Computed values

Task: estimate the r2SCAN result for an In atom (neighbours O at 2.00, 2.01, 2.20, 2.21 and 2.39 Å; nearest metal Zn at 3.08 Å; 3.88 Å from the defect) at an O vacancy (charge +2; the missing O was bonded to 2 Ga and 1 Zn; nearest metals Ga at 1.9 Å, Ga at 2.0 Å, Zn at 2.7 Å, Zn at 2.8 Å and Zn at 3.2 Å) in amorphous phase of InGaZnO$_4$ (3 K/ps quench) (remark: such values missed their lab check, which had only other elements; a learned potential made the glass).
Answer: quadrupole coupling constant C_Q of ¹¹⁵In -473 MHz and asymmetry η$_Q$ of the quadrupole coupling tensor 0.16